NaLi2F3 [Immm, #71] / HSE06 hybrid DFT / calculated smallest valence-to-conduction band gap at the same k-point: 9.086 eV / polycrystalline shear modulus in the Voigt-Reuss-Hill approximation: 28.01 GPa / VRH Young's modulus: 72.10 GPa / Voigt-Reuss-Hill Poisson ratio ν_VRH: 0.287 / polycrystalline longitudinal sound velocity: 6.005 km/s / transverse elastic wave velocity in the polycrystal: 3.282 km/s